Calculated properties

Q: What does transition-state theory on rev-vdW-DF2//r²SCAN+rVV10 give for the reaction HfCl4 → HfCl3* + Cl* (dissociative adsorption) on bare α-quartz SiO2(0001), closed by siloxane bridges (1.44 nm² cell) (remark: r2SCAN+rVV10 missed its lab check on barriers; a lower path may exist; may be largely strain; the saddle may be that of another motion)?
A: The lg(k/s⁻¹), adsorbed state → TS, at 300 °C is -22.6 and the lg(k/s⁻¹), adsorbed state → TS, at 400 °C is -17.4.